Calculated properties

Compound	Symmetry	Case	Theory	Remark	Result
breaking of the silicon–silicon bond in SiF$_3$-SiH$_3$ (a molecular model of silicon) by the F⁻ anion with the NH$_4$⁺ cation in water	-	reactants plus 3 explicit H2O, preformed etchant complex conc. 1 M, associative mechanism	ωB97M-V/SMD//B3LYP-D4	this method missed its lab check; no saddle was found, so a constrained structure stands in for it	ΔE‡_el (separated reactants → TS1, Si-F bond formation) -26.9 kJ mol⁻¹
(001) surface of monoclinic WO$_3$, bare at first, then loaded with 0.9 HF per nm²	-	1.08 nm² slab cell	r2SCAN+rVV10	-	ΔV$_{vac}$ relative to the unmodified surface, referenced to the bulk-like potential in the slab interior 0.00 eV
the aqueous cleavage of the Ge-Ge bond of Ge(GeH3)(OH)2-GeH3 (a cluster model of germanium) by F⁻	-	6 further explicit waters, etchant at 1 mol/L, associative path	PBE0-D3(BJ)/SMD//B3LYP-D4	this method missed its lab check; the change with temperature is unreliable; ωB97M-V's barriers for Ge and SiGe are far above those from measured etch rates	base-10 logarithm of the per-bond Eyring rate in s⁻¹ at 80 °C and an etchant concentration of 1 mol L⁻¹ -4.1
non-crystalline In-Ga oxide of metal composition In:Ga = 3:1	-	O atom (bonded to 3 In and 1 Ga; 2.69 Å from the defect) at an O vacancy (charge 0; the missing O was bonded to 3 In and 1 Ga; nearest metals In at 1.7 Å, In at 2.0 Å, Ga at 2.4 Å, In at 2.7 Å and In at 3.6 Å)	LAK on r2SCAN geometries	such values missed their lab check; a learned potential made the glass	¹⁷O C_Q 4.20 MHz
*Ta(CH$_3$O)$_4$(NH) → *Ta(CH$_3$OH)(CH$_3$O)$_3$N on ε-TaN(10$\bar{1}$1) (N-terminated)	-	-	harmonic transition-state theory on rev-vdW-DF2	this method missed its lab check on barriers	base-10 logarithm of the forward reaction rate constant in s⁻¹ at 200 °C 1.8; base-10 logarithm of the forward reaction rate constant in s⁻¹ at 300 °C 4.0; base-10 logarithm of the forward reaction rate constant in s⁻¹ at 400 °C 5.5; log10(k_−1/s⁻¹), reverse step, T = 300 °C 7.8
amorphous InGaZnO_x (In/Ga/Zn molar ratio 5/1/3)	-	O atom (bonded to 3 In and 1 Zn; 2.98 Å from the defect) at an O vacancy (charge +2; the missing O was bonded to 2 In and 2 Zn; nearest metals In at 2.1 Å, Zn at 2.4 Å, In at 2.6 Å, Zn at 2.8 Å and Zn at 2.8 Å)	HSE06 on r2SCAN geometries	such values missed their lab check; a learned potential made the glass; includes a lasting rearrangement of the glass	¹⁷O C_Q -1.93 MHz
amorphous In-Ga-Zn oxide (In:Ga:Zn = 1:4:1)	-	Ga atom (bonded to 5 O; to 4 O without the defect; 3.59 Å from the defect) at an O vacancy holding one H (charge +1; as H on metal; the missing O was bonded to 1 In, 1 Ga and 1 Zn; nearest metals Ga at 1.9 Å, In at 2.2 Å, Zn at 2.2 Å, Ga at 3.4 Å and Ga at 3.6 Å)	r2SCAN	such values missed their lab check; a learned potential made the glass	nuclear quadrupole coupling constant C_Q of ⁷¹Ga -26.3 MHz; η$_Q$ 0.31
gas-phase conversion of GeCl$_4$ to GeBrCl$_3$ via protonolysis by HBr with release of HCl	-	-	CCSD(T)//ωB97X-D3(BJ)	the same calculation in ωB97M-V missed its lab check on activation energies; its basis overbinds saddles with such heavy atoms, so the barrier is probably too low	activation enthalpy ΔH‡ at 298 K for the singlet pathway from isolated reactants 144.2 kJ mol⁻¹
gas-phase dissociative electron attachment e⁻ + As(NEt2)2(OH) → As(NEt2)2⁻ + OH	-	-	ωB97M-V//ωB97X-D3(BJ)	not checked against measurements	0 K thermochemical threshold energy 2.75 eV
a shorted capacitor of polar (Pca21) HfO2 (111) between Ru(0001) electrodes	-	6 cation planes thick, hcp Ru strained to fit the film, abrupt single-domain model, polarization counted from cubic fluorite, polarized from bottom to top, with one O vacancy just above cation plane 4 from the bottom (by its place in the cubic fluorite), on a site that is threefold in the bulk, one per 45 Å², neutral cell, planes counted from the interface that the polarization points away from	r2SCAN+rVV10	not checked against measurements; the defect may be spread over several sites	average cation charge from Bader analysis in cation layer 1 2.54 e; average cation charge from Bader analysis in cation layer 2 2.65 e; average cation charge from Bader analysis in cation layer 3 2.67 e; average cation charge from Bader analysis in cation layer 4 2.65 e; average cation charge from Bader analysis in cation layer 5 2.65 e; average cation charge from Bader analysis in cation layer 6 2.46 e
zinc-blende GaP	F-43m	Cl on P's site, neutral, Cl relaxed off the site	HSE06 (partly with r2SCAN force constants) + T-matrix and Boltzmann transport	the same calculation in r2SCAN missed its lab check; rough, as an atom is too loosely held to be harmonic	defect concentration at which κ$_{latt}$(300 K) is 10% below its defect-free value 5.3e+17 cm^-3; defect concentration at which κ$_{latt}$(300 K) is 50% below its defect-free value 1e+19 cm^-3
[Ti(C$_7$H$_5$O$_3$)(OH)(H$_2$O)$_3$]²⁺(aq)	-	octahedral, singlet, ligand bound by 1 carboxyl O and 1 phenolic O, protonated at carboxyl O; ligand, in any protonation state: salicylate	B3LYP-D4/C-PCM with 12 explicit outer waters	-	average bond distance between Ti and the ligand's phenolic O 1.854 angstrom; d$_{av}$(Ti–O_carboxyl) 2.075 angstrom; mean bond length ⟨Ti–OH⟩ 1.746 angstrom; average Ti–O$_w$ bond distance 2.069 angstrom; hydrogen-bond number N$_{HB}$ (donor: solute, acceptor: outer waters) 8; number of H-bonds accepted by the solute from the outer waters 1